First-principles data

Q: What does DFT-HSE06 give for the S–vacancy pair (S_Si–v_Si) in c-Si (charge state +1, total spin 1/2, point group approx. Cs)?
A: The total spin-up minus spin-down population of the S atoms is 0.01 electrons and the total spin-up minus spin-down population of the Si atoms is 0.99 electrons.